r²SCAN gives Y6PSe5 (C2/m, No. 12) an interband part of Im ε(ω) at a photon energy of 0.5 eV of 73, an interband part of Im ε(ω) at a photon energy of 0.75 eV of 54, an interband part of Im ε(ω) at a photon energy of 1 eV of 23, an interband part of Im ε(ω) at a photon energy of 1.25 eV of 10, an interband part of Im ε(ω) at a photon energy of 1.5 eV of 5.6 and an interband part of Im ε(ω) at a photon energy of 2 eV of 2.8.

r²SCAN gives HfCoIrGa (F-43m, No. 216) an interband part of Im ε(ω) at a photon energy of 0.5 eV of 32, an interband part of Im ε(ω) at a photon energy of 0.75 eV of 30, an interband part of Im ε(ω) at a photon energy of 1 eV of 13, an interband part of Im ε(ω) at a photon energy of 1.25 eV of 9.5, an interband part of Im ε(ω) at a photon energy of 1.5 eV of 14 and an interband part of Im ε(ω) at a photon energy of 2 eV of 12.

r²SCAN predicts that CaIrPtGa2 (P4/nmm, No. 129) has an interband part of Im ε(ω) at a photon energy of 0.5 eV of 67, an interband part of Im ε(ω) at a photon energy of 0.75 eV of 73, an interband part of Im ε(ω) at a photon energy of 1 eV of 54, an interband part of Im ε(ω) at a photon energy of 1.25 eV of 33, an interband part of Im ε(ω) at a photon energy of 1.5 eV of 23 and an interband part of Im ε(ω) at a photon energy of 2 eV of 19.

r²SCAN predicts that Mg4NiZn (I4/mcm, No. 140) has an interband part of Im ε(ω) at a photon energy of 0.5 eV of 36, an interband part of Im ε(ω) at a photon energy of 0.75 eV of 47, an interband part of Im ε(ω) at a photon energy of 1 eV of 59, an interband part of Im ε(ω) at a photon energy of 1.25 eV of 36, an interband part of Im ε(ω) at a photon energy of 1.5 eV of 26 and an interband part of Im ε(ω) at a photon energy of 2 eV of 18.

r²SCAN gives HfZrRhZn (P4mm, No. 99) an interband part of Im ε(ω) at a photon energy of 3 eV of 10 and an interband part of Im ε(ω) at a photon energy of 5 eV of 11.

r²SCAN gives RhSnBi (F-43m, No. 216) an interband part of Im ε(ω) at a photon energy of 3 eV of 12 and an interband part of Im ε(ω) at a photon energy of 5 eV of 8.0.

r²SCAN gives PrPdSn (Pnma, No. 62) an interband part of Im ε(ω) at a photon energy of 0.5 eV of 35, an interband part of Im ε(ω) at a photon energy of 0.75 eV of 21, an interband part of Im ε(ω) at a photon energy of 1 eV of 23, an interband part of Im ε(ω) at a photon energy of 1.25 eV of 24, an interband part of Im ε(ω) at a photon energy of 1.5 eV of 17 and an interband part of Im ε(ω) at a photon energy of 2 eV of 13.

r²SCAN gives La2ON (P-3m1) an interband part of Im ε(ω) at a photon energy of 0.5 eV of 0.00, an interband part of Im ε(ω) at a photon energy of 0.75 eV of 0.15, an interband part of Im ε(ω) at a photon energy of 1 eV of 0.60, an interband part of Im ε(ω) at a photon energy of 1.25 eV of 1.7, an interband part of Im ε(ω) at a photon energy of 1.5 eV of 3.0 and an interband part of Im ε(ω) at a photon energy of 2 eV of 4.4.